| Formula | System | Theory | Remark | Core-level Ti 2p3/2 binding-energy shift (relative to the substrate's own line) [eV] | Initial-state part of the Ti 2p3/2 shift (relative to the substrate's own line) [eV] | Final-state (screening) part of the Ti 2p3/2 shift (relative to the substrate's own line) [eV] |
|---|---|---|---|---|---|---|
| clean (100) surface of TiN | surface Ti atom (bonded to 5 N, and to F of the adsorbate; 0.1 Å below the adsorbate-free surface's top heavy atom; one of 2 alike) beside reacted octafluorocyclobutane (split into C4F6 (on Ti) and 2 × F (on Ti)), surface coverage 0.86 nm⁻² | r2SCAN ΔSCF on r2SCAN+rVV10 geometries | its lab check passed, but had no case like this; other products may be lower | 0.13 | 0.21 | -0.08 |
| bare, unpassivated (001) surface of the C54 polymorph of TiSi₂ | surface Ti atom (bonded to 7 Si, and to O and C of the adsorbate; level with the adsorbate-free surface's top heavy atom; one of 2 alike) beside intact adsorbed W(CO)6, surface coverage 0.64 nm⁻² | r2SCAN ΔSCF on r2SCAN+rVV10 geometries | its lab check passed, but had no case like this; the thin slab distorts; the surface is metastable, as it has a lower form; at best metastable, as a reacted form is lower | 0.67 | 0.85 | -0.18 |